Computed values

LDA run on NiAs-type NbS (P63/mmc), +1% uniaxial strain along [1-100] (remark: without LO-TO splitting) finished: highest-frequency Γ mode without LO–TO splitting = 406 cm^-1
PBEsol run on ordered PbGe0.4Si0.6 (Imm2, #44) finished: D(E) averaged from about 0.2 eV below to about 0.2 eV above EF = 0.376 states/eV per atom
HSE06 run on MgS2 (Pnnm, #58) finished: calculated direct band gap = 3.114 eV
RPA@r2SCAN run on Zn2InGa3O8 (R-3m, #166) finished: heat of formation = -2.0 eV per atom
rVV10 run on TiF2Cl2 (P2/c), at 4.5 GPa finished: minimum optical phonon frequency ω_min at the Γ point (imaginary modes negative) = 78.32 cm^-1
LDA run on Cs3KAu2Bi2 (Pm) (remark: doubtful: it relaxed to a cell whose proportions differ from the given one's by over 8%) finished: enthalpy of mixing ΔH_mix from the Cmcm end members Cs2AuBi and K2AuBi = 5.784 meV per atom
PBEsol run on Al3BP3Sb (P3m1, #156), under 6 GPa finished: V/N = 19 Å³ per atom
HISS run on NbTa2C2 (R-3m, #166), at the lattice parameters of NbV2C2 finished: calculated bandgap = 0.0 eV
SOGGA11-X run on Sr2HgGe (Fm-3m, #225) finished: V/N = 31 Å³ per atom
PBEsol run on ordered Cs0.75Rb0.25Te (Pm, #6) finished: V/N = 42 Å³ per atom
BEEF-vdW run on TiCoSi (P4/nmm) finished: bulk modulus = 171 GPa
r2SCAN run on ScTaIr2 (Pm) finished: V/N = 16 Å³ per atom